Simulation summary

When the (0 0 1) tetragonal K₂NaNbSe₄ surface (space group I4̄2m, no. 121) (10.9 Å thick) is calculated with PBEsol, the calculated band gap is 1.42 eV.
When the (1 1 0) CsCl-type LaTl surface (5.5 Å thick) is calculated with HSE06, the calculated band gap is 0.00 eV.
We ran vdW-DF on the (0 0 1) orthorhombic YWN₂ surface (space group Pnma, no. 62) (15.6 Å thick) and found that its calculated band gap is 0.00 eV.
We ran HSE06 on the (1 0 1) tetragonal Ca₄AlSn₃ surface (space group I4/mcm, no. 140) (13.3 Å thick) and found that its calculated band gap is 0.00 eV.